Formula; Space group; System; Method; Remark; Result
WCr3Si8; C222, No. 21; -; r²SCAN; -; "density 6.472 g/cm³; mean distance to the nearest neighbour 2.464 Å; lattice constant a 7.704 Å; lattice constant b 8.524 Å; lattice constant c 4.411 Å; mean distance from Cr to its 10 nearest neighbours 2.517 Å"
LiNa3Cs2As2; Pm, No. 6; -; DFT-LDA; -; energy of formation -0.4 eV/atom
Ga4LaSr; I-4m2, No. 119; with the lattice vectors of SrLaSi4; HSE; -; density of states within about 0.2 eV of the Fermi level 0.568 states/eV per atom
InIr2Sc; Fm-3m, No. 225; with the lattice vectors of ScNi2In; GGA-PBEsol; -; calculated band gap 0.0 eV
Pb2Ga2KCs; P4mm, No. 99; -; HSE; "doubtful: it relaxed to a cell whose proportions differ from the given one's by over 8%; without LO-TO splitting"; top optical phonon 151 cm-1
LiRbGeF6; P312, No. 149; shear strain of +3.6% between the [0001] and [1-100] directions; r2SCAN+D3(BJ); -; "mean electronic relative permittivity 1.866; long-wavelength refractive index (mean over directions) 1.366"
AgTi3; Pm-3n, No. 223; -; PET-MAD-S 1.6 (machine-learned potential); -; highest zone-centre vibration of the computed cell 272.1 cm⁻¹
half-Heusler PtTiGe; -; under 3 GPa pressure; HSE; -; calculated smallest direct gap 2.611 eV
IrCsTe2; P-3m1, No. 164; -; HSE; -; calculated band gap 1.7 eV
Be2Sn2P3Sb; C2; -; r²SCAN; -; energy of formation -0.2 eV/atom
Sb4Al3PAs6; R3m; -; r²SCAN; -; "density 4.103 g/cm³; mean distance to the nearest neighbour 2.533 Å; lattice constant a 3.947 Å; lattice constant c 94.35 Å; mean distance from the Sb site to its 4 nearest neighbours 3.010 Å"
ordered Sn0.2Ge0.4Si0.4; Imm2, No. 44; -; DFT-LDA; doubtful: it includes the strain energy of another functional's geometry; energy of formation 0.1 eV/atom